Calculated properties

According to r2SCAN+rVV10, a loss peak (mostly the Si-H stretch of SiH2 bonded to two Si) in the infrared difference spectrum (after less before, reacting groups only, field normal to the surface, 20 cm-1 line width) of the step H* + H* → H2(g) (with one atom from each of two neighbouring top atoms that aren't dimerised (SiH-H and GeH-H); each site atom also has an outer H) on hydrogen-terminated Si(001) 2×1 surface (2.4 nm² cell) (remark: the product may have lower forms) has a harmonic wavenumber of 2199 cm-1.
At the DFT (PBEsol) level, the band of the antisymmetric Si-Cl stretch of Cl bonded to Si (mixed with the motion of the slab's own bonds; the higher in wavenumber of 2 such; one mode per cell) at the reacting site after the step O-H* + SiCl4 → O-SiCl3* + HCl on a-SiO₂ surface at a coverage of 4.1 OH/nm² (1.5 nm² cell) (remark: such values missed their lab check in r2SCAN+rVV10; one small patch, and a learned potential made the glass; the product may have lower forms; less sure, as it couples to atoms that were held) shows a harmonic wavenumber of 625 cm-1.